According to DFT (r2SCAN), non-crystalline Ge36As25Te39 (remark: a learned potential made the glass) has a static relative permittivity of 22.664.

According to DFT (r2SCAN), non-crystalline Sb11Ge6Se73Te10 (remark: a learned potential made the glass) has a static relative permittivity of 17.311.

According to DFT (r2SCAN), non-crystalline 71SnO2–18.3Ga2O3–10.7WO3 (mol%) (remark: a learned potential made the glass) has a static relative permittivity of 13.838.

According to DFT (r2SCAN), non-crystalline 93.6HfO2–6.4Al2O3 (mol%) (remark: a learned potential made the glass) has a static relative permittivity of 18.136.

At the DFT (r2SCAN) level, non-crystalline 72HfO2–21MgO–7SiO2 (mol%) (remark: a learned potential made the glass) shows a static relative permittivity of 17.475.

According to DFT (r2SCAN), non-crystalline 30SiO2–11ZrO2–59TeO2 (mol%) (remark: a learned potential made the glass) has a static relative permittivity of 14.624.

According to DFT (r2SCAN), non-crystalline 50.6ZnO–23.5In2O3–25.9SnO2 (mol%) (remark: a learned potential made the glass) has a static relative permittivity of 16.590.

At the DFT (r2SCAN) level, amorphous Zr57Ti26Hf12Nb5 oxide (remark: a learned potential made the glass) shows a static relative permittivity of 24.721.

At the DFT (r2SCAN) level, non-crystalline 29.9Ta2O5–39ZrO2–31.2HfO2 (mol%) (remark: a learned potential made the glass) shows a static relative permittivity of 19.284.

According to DFT (r2SCAN), non-crystalline 47.1Al2O3–38.2SiO2–14.7SrO (mol%) (remark: a learned potential made the glass) has a static relative permittivity of 7.166.

At the DFT (r2SCAN) level, non-crystalline 74.6SnO2–13Ga2O3–12.4ZrO2 (mol%) (remark: a learned potential made the glass) shows a static relative permittivity of 14.078.

At the DFT (r2SCAN) level, non-crystalline 70SiO2–15WO3–15ZrO2 (mol%) (remark: a learned potential made the glass) shows a static relative permittivity of 6.579.

According to DFT (r2SCAN), amorphous Ta57Nb43 oxide (remark: a learned potential made the glass) has a static relative permittivity of 20.559.

According to DFT (r2SCAN), non-crystalline 51.5Al2O3–37.9TiO2–10.6HfO2 (mol%) (remark: a learned potential made the glass) has a static relative permittivity of 13.400.

According to DFT (r2SCAN), amorphous Ta47W20Ti11Te22 oxide (remark: a learned potential made the glass) has a static relative permittivity of 19.730.

At the DFT (r2SCAN) level, non-crystalline Ge25Se75 (remark: a learned potential made the glass) shows a static relative permittivity of 8.148.